DFT results

1. hydroxylated (101) face of α-cristobalite SiO2 with 4.9 OH nm⁻² present as single silanols, band of the Hf-O stretch of OH bonded to Hf (mixed with the bend of OH bonded to Hf; the 2nd highest in wavenumber of 3 such; one mode per cell) at the reacting site before the step Hf-O-H* + SiH(NMe2)3 → Hf-O-SiH(NMe2)2* + HNMe2 (earlier: HfCl4 binds at O-H and loses Cl as HCl, then H2O replaces the grafted group's Cl with OH, releasing HCl (three times)), 1.6 nm² surface cell: r2SCAN+rVV10 (remark: less sure, as it couples to atoms that were held) band composition (share of the assigned motion) 52 %